Computed values

r²SCAN+rVV10 gives a surface Si atom (bonded to 3 Si, and to C of the adsorbate; 0.4 Å below the adsorbate-free surface's top heavy atom) beside intact adsorbed Pt(MeCp)Me3 on bare Si(100) p(2×2) surface with tilted dimers (surface coverage 0.85 nm⁻²) (remark: partly dissociated, with a bond stretched by over 18%; at best metastable, as a reacted form is lower) a smallest bond length d(Si–Si) of 2.35 angstrom, a Si-Si bond length (max) of 2.42 angstrom and a surface–adsorbate Si–C bond length of 1.94 angstrom.